Computed values

Pt5Pd(1 1 0) surface (P4/mmm), 3.9 Å thick film | LDA (remark: doubtful) | electronic DOS in a window of about ±0.2 eV centered on the Fermi energy: 1.736 states/eV per atom